1. OH-terminated amorphous SiO2 (4.1 OH nm⁻²), reaction O-H* + MoO2Cl2 → O-MoO2Cl* + HCl at a full inhibitor layer of 1,2,4-triazole (bound by triazole + OH* → C2H2N3* + H2O; 3.4 per nm²), supercell area 1.45 nm², p_gas = 10 Pa: transition-state theory on optB88-vdW//r2SCAN+rVV10 (remark: not checked against measurements; one patch of a glass that a learned potential made; the slab has a lower form; with estimated vibrations) log10 of the rate constant of the reaction from the adsorbed state in s⁻¹ (400 °C) -5.3
2. MgO with the sodium chloride structure, (111) film clamped to the lattice of NbN, space group R-3m, pseudocubic axes a ≤ b ≤ c, single domain at 0 K and fixed strain: r2SCAN+rVV10 with PBEsol's Born charges and ε∞ (remark: not checked against measurements; r2SCAN+rVV10 misses the rise in permittivity seen in real (Be,Mg)O films) permittivity between fields of ±1 MV/cm (normal to the film) 12.5, polarization induced by 1 MV/cm (normal to the film) 1.02 μC/cm², energy density stored at 1 MV/cm (normal to the film) 0.52 J/cm³
3. gas-phase reaction Te(tBu)2 + NH3 → Te(tBu)(NH2) + isobutane: ωB97M-V//PBE0-D3(BJ) (remark: not checked against measurements) reaction enthalpy at 298 K 9.9 kJ/mol, Gibbs energy of reaction at 298 K and 1 bar 2 kJ/mol, Gibbs energy of reaction at 500 K and 1 bar -4 kJ/mol, Gibbs energy of reaction at 700 K and 1 bar -10 kJ/mol
4. amorphous oxide of In and Ga in the atomic ratio 1:5, O atom (bonded to 2 In and 2 Ga; 2.69 Å from the defect) at interstitial H (charge -1; as H on metal; nearest metals Ga at 1.7 Å, In at 2.3 Å, Ga at 2.5 Å, In at 2.8 Å and In at 3.1 Å): DFT (r2SCAN) (remark: such values missed their lab check; a learned potential made the glass; usually not the lowest form at this charge) quadrupole coupling C_Q of ¹⁷O 3.52 MHz, field-gradient asymmetry η 0.45
5. free-standing (001) slab of polar orthorhombic (Pca21) ZrO2 with 2 cation layers, bulk P ∥ c, 1×2 cell, 1 × (O²⁻ addition at the +P face, O²⁻ removal at the −P face) per 53 Å² cell, ±P as cut: r2SCAN+rVV10 (remark: not checked against measurements; the film left that phase as it relaxed, and what it became depends on the search; the k-mesh can miss a band edge) ionisation energy (polarization's positive face) 7.39 eV, ionisation energy (polarization's negative face) 7.12 eV, electron affinity (polarization's positive face) 3.23 eV, electron affinity (polarization's negative face) 2.95 eV, computed band gap (counting any surface states) 4.2 eV
6. gas-phase ion-pair formation e⁻ + LuMe2 → LuMe⁺ + CH3⁻ + e⁻: B2GP-PLYP-D3(BJ)//ωB97X-D3(BJ) (remark: not checked against measurements) thermochemical threshold energy at 0 K 8.48 eV
7. OH-terminated amorphous Al2O3 (7.2 OH nm⁻²), Mo(CO)6 adsorbed on a full inhibitor layer of 1-octanethiol (bound by OctSH + OH* → C8H17S* + H2O; 4.5 per nm²), less one molecule per cell,, slab cell with a surface area of 1.11 nm²: r2SCAN+rVV10 (remark: not checked against measurements; one patch of a glass that a learned potential made; the slab has a lower form) molecular adsorption energy (negative if bound) -0.48 eV
8. the gas-phase dissociation RhCp(CO)(PF3)⁻ → Rh(CO)(PF3)⁻ + Cp: ωB97M-V//ωB97X-D3(BJ) (remark: not checked against measurements) dissociation energy at 0 K 2.38 eV
9. aqueous cleavage of the Si-O bond of Si(OSi(OH)3)2F-OSi(OH)3 (a cluster model of SiO2) by water, associative pathway in pure water, 3 extra explicit H2O: ωB97M-V/C-PCM//B3LYP-D4 (remark: this method missed its lab check) Gibbs energy barrier at 25 °C (largest rise from the reactants or any minimum reached first) 64.5 kJ/mol, log10 of the Eyring rate per bond in s⁻¹ (25 °C, in pure water) 1.5
10. clean TiN(100), bis(tert-butylimido)bis(dimethylamido)molybdenum adsorbed on a full inhibitor layer of acetic acid (bound by AcOH → C2H3O2* + ½ H2; 5.6 per nm²), supercell area 1.78 nm², p_gas = 10 Pa: transition-state theory on optB88-vdW//r2SCAN+rVV10 (remark: not checked against measurements; its electronic state is in doubt; with estimated vibrations) log10 of the equilibrium fractional coverage by the intact molecule, ignoring reactions (250 °C) -8.8
11. the reaction NH* + O* → OH* + N* on Si-terminated C54-TiSi2(111): r2SCAN+rVV10//rev-vdW-DF2 (remark: the same calculation in rev-vdW-DF2 missed its lab check) activation barrier from the separately adsorbed reactants 0.64 eV
12. Au3Cd (space group Pm-3m): TASK (remark: not checked against measurements) Fermi surface area summed over both spins 35.3 Å⁻², mean Fermi velocity 15.0 ×10⁵ m/s, density of states at the Fermi level 0.264 states/(eV atom)
13. Mg/V co-substituted wurtzite AlN with cation-site fractions of 33.3% Mg and 16.7% V, zero pressure, one Al24Mg16V8N48 SQS, single-domain state: DFT (r2SCAN) (remark: the same calculation in r2SCAN+rVV10 missed its lab check) piezoelectric constant d31 -5.1 pm/V, piezoelectric constant d15 -1.6 pm/V
14. InAs, Se on the As site, defects of charge +1 at 1×10²⁰ cm⁻³, 300 K, single-mode relaxation time approximation, no scattering by free electrons or holes: PBEsol (partly with r2SCAN force constants) + T-matrix and Boltzmann transport (remark: the same calculation in r2SCAN missed its lab check on dopants that give free carriers; the defect's scattering is probably a little low; the host's gap nearly or wholly closes in this functional) phonon frequency (below which 50% of the heat is carried) 0.99 THz, phonon mean free path (below which 50% of the heat is carried) 320 nm
15. amorphous oxide of In and Ga in the atomic ratio 1:2, O atom (bonded to 3 Ga; 2.22 Å from the defect) at an O vacancy (charge +2; the missing O was bonded to 4 Ga; nearest metals Ga at 2.1 Å, Ga at 2.1 Å, Ga at 2.1 Å, Ga at 2.2 Å and Ga at 3.3 Å): HSE06 on r2SCAN geometries (remark: such values missed their lab check; a learned potential made the glass) quadrupole coupling C_Q of ¹⁷O 5.78 MHz
16. dissociative electron capture by gaseous GeClI3 to give GeClI2⁻ and atomic iodine: ωB97M-V//ωB97X-D3(BJ) (remark: not checked against measurements) thermochemical threshold energy at 0 K -1.57 eV
17. substrate-free film of 6 cation layers cut parallel to (0001) from a wurtzite-type AlN crystal (P63mc), 2×2 supercell, 2 Cl⁻ adsorbed on the positive surface and as many H⁺ on the negative surface per 33 Å² cell: one-shot HSE06 on r2SCAN+rVV10 orbitals and geometries (remark: not checked against measurements; includes the effect of the field from its faces' net charge) excess energy per surface area (mean of both faces, relative to the crystal and free HCl at 0 K) 0.897 J/m², energy relative to the bulk wurtzite (P63mc) phase and free HCl at 0 K 155.6 meV per cation
18. reaction cyclo[C(CH)CCHCHCH]* → cyclo[CCCHCHCH]* + CH* on Al/Sc-terminated Al3Sc(111): harmonic transition-state theory on rev-vdW-DF2 (remark: this method missed its lab check on barriers) log10 of the forward rate constant in s⁻¹ (200 °C) 1.0, log10 of the forward rate constant in s⁻¹ (300 °C) 3.0, log10 of the forward rate constant in s⁻¹ (400 °C) 4.5, log10 of the backward rate constant in s⁻¹ (300 °C, per site at unit coverages) 4.0
19. CH3N(C)CH3 adsorbed on the Rh(111) surface: r2SCAN+rVV10//rev-vdW-DF2 (remark: the same calculation in rev-vdW-DF2 missed its lab check; the slab's lower magnetic state isn't used) formation energy (against CH4(g), NH3(g) and H2(g)) 2.20 eV
20. Ir (space group Fm-3m), free-standing 1.09 nm thick (110) film, 8 atomic layers thick, top surface covered by an ordered chlorine overlayer at 9.5 atoms nm⁻², T = 300 K, current ∥ [1-10]: PBEsol + non-self-consistent spin-orbit coupling on rescaled r2SCAN geometries (remark: not checked against measurements; functionals differ widely on its moments; the adsorbed atoms are so close that they probably repel and overlap) ballistic conductance per width 18.9 G₀/nm, ballistic conductance per cross-sectional area 1.35 ×10¹⁵ S/m², ratio to the bulk's ballistic conductance per area 0.694, ratio to the bulk's conductivity (at the same constant relaxation time) 0.475
21. Ni2B (space group I4/mcm): RPBE//rev-vdW-DF2 (remark: not checked against measurements) formation energy -0.3 eV/atom; vs measured: formation enthalpy = -63.8 kJ/mol, or -0.22 eV/atom (tetragonal, 298 K)
22. amorphous InGaZnO4 with a surface OH density of 6.9 nm⁻², surface O atom (bonded to Zn and Ga, and to C of the adsorbate; 0.4 Å below the adsorbate-free surface's top heavy atom) beside intact adsorbed CF2, coverage 0.86 × 10¹⁴ cm⁻²: r2SCAN+rVV10 (remark: one small patch, and a learned potential made the glass; the surface is metastable, as it has a lower form; a bond of the surface opens) bond length O-Zn 1.96 Å, bond length O-Ga 2.08 Å, bond length O-C (to the adsorbate) 1.38 Å
23. gas-phase reaction Hf(N(CH3)2)3Cp + cyclo[NHSiH2NHSiH2] → Hf(cyclo[NSiH2NHSiH2])(N(CH3)2)3 + CpH, second reactant: a molecular model of a silazane ring of two Si; surface modeled: silicon nitride: transition-state theory with Eckart tunneling on PBE0-D3(BJ)//ωB97X-D3(BJ) (remark: not checked against measurements; a structure keeps a stray imaginary mode) log10 of the rate constant in cm³ molecule⁻¹ s⁻¹ (100 °C, high-pressure limit) -27.3, log10 of the rate constant in cm³ molecule⁻¹ s⁻¹ (200 °C, high-pressure limit) -25.0, log10 of the rate constant in cm³ molecule⁻¹ s⁻¹ (300 °C, high-pressure limit) -23.4, log10 of the rate constant in cm³ molecule⁻¹ s⁻¹ (400 °C, high-pressure limit) -22.3
24. Al0.67Sc0.33N with 16.7% cation-site Ga doping in the layered-hexagonal (h-BN-type) phase, layers held planar, pinned to the wurtzite polymorph's (0001) surface mesh, biaxial in-plane strain of -3%, cation disorder from a single Al24Sc16Ga8N48 SQS: DFT (LDA) (remark: not checked against measurements) energy relative to the wurtzite film 460.3 meV per formula unit
25. gaseous InH(NH2)⁻, singlet, anion of: amidohydridoindium: ωB97X-D3(BJ) (remark: a structure keeps a stray imaginary mode) zero-point energy 0.740 eV, highest harmonic wavenumber 3649 cm-1
26. gas-phase dissociation SnMe2(NH2) → SnMe(NH2) + CH3: PBE0-D3(BJ)//ωB97X-D3(BJ) (remark: not checked against measurements) bond dissociation energy at 0 K 1.27 eV
27. OH-terminated amorphous Ta2O5 (4.7 OH nm⁻²), reaction [C2H3O2]* + MoCl5 → Cl* + [C2H3O2]MoCl4* at a full inhibitor layer of acetic acid (bound by AcOH + OH* → C2H3O2* + H2O; 3.9 per nm²), less one molecule per cell,, supercell area 1.27 nm², p_gas = 10 Pa: transition-state theory on HSE06-D3(BJ)//r2SCAN+rVV10 (remark: not checked against measurements; a higher saddle may lie on the way; an unconfirmed saddle; in the adsorbed product the ligand only bridges to the surface; one patch of a glass that a learned potential made; other bonds change too; the product can fall back, so it assumes a further step that takes 1 s; the slab has a lower form; with estimated vibrations) log10 of the net rate per site in s⁻¹, ignoring competing reactions (250 °C) -3.0, log10 of the net rate per site in s⁻¹, ignoring competing reactions (400 °C) -2.4, log10 of the net rate per site in s⁻¹, ignoring competing reactions (550 °C) -3.8
28. Ru (space group Fm-3m), Zn on Ru's site at the coherent twin boundary on (111): RPBE on r2SCAN geometries (remark: not checked against measurements; the reference site may not be converged) segregation energy (on the site nearest the fault plane, negative if bound) 0.140 eV, segregation energy (on the lowest site near the fault, negative if bound) -0.079 eV
29. amorphous In-Ga-Zn-O (In:Ga:Zn = 2:1:2), In atom (bonded to 6 O; 3.49 Å from the defect) at an O vacancy holding one H (charge -1; as H on metal; the missing O was bonded to 1 In, 1 Ga and 2 Zn; nearest metals Ga at 1.5 Å, In at 1.9 Å, Zn at 2.2 Å, In at 3.0 Å and In at 3.6 Å): HSE06 on r2SCAN geometries (remark: such values missed their lab check, which had only other elements; a learned potential made the glass; metals trap two of the electrons, and in HSE06 such forms are almost never as stable as charge +1) quadrupole coupling C_Q of ¹¹⁵In 257 MHz
30. Ti adatom on a free-standing 1H-MoSe2 monolayer with two neighbouring V_Se2 column vacancies, top and bottom Se missing in each: HSE06+rVV10 on r2SCAN+rVV10 geometries (remark: the same calculation in r2SCAN+rVV10 missed its lab check) binding energy (at its deepest site, against the free atom, positive if bound) 5.36 eV, energy relative to the free atom (at the transition state for passing through) -4.70 eV, energy relative to an adatom on the pristine sheet (at its deepest site) -3.50 eV, energy relative to an adatom on the pristine sheet (at the transition state for passing through) -2.84 eV
31. reaction 9 NiSi2(s) + Ni(CH2CHCH2)Cp(g) → 10 NiSi(s) + 8 SiC(s) + 5 H2(g): rev-vdW-DF2 (remark: this method missed its lab check, putting depositions too far uphill) electronic reaction energy -7.08 eV, reaction free energy with each gas at 1 bar (200 °C) -9.55 eV, reaction free energy with each gas at 1 bar (300 °C) -9.84 eV, reaction free energy with each gas at 1 bar (400 °C) -10.15 eV
32. bond-breaking attack of HF with H3O⁺ on the Si–Si bond of the Si model cluster Si(SiH3)(OH)2-SiH3 in water, extra explicit H2O: 3, etchant: 1 mol/L, preassociated, mechanism: associative: PBE0-D3(BJ)/SMD//B3LYP-D4 (remark: this method missed its lab check) Gibbs energy barrier at 25 °C (largest rise from the reactants or any minimum reached first) 95.4 kJ/mol, log10 of the Eyring rate per bond in s⁻¹ (25 °C, 1 mol/L of preassociated etchant) -3.9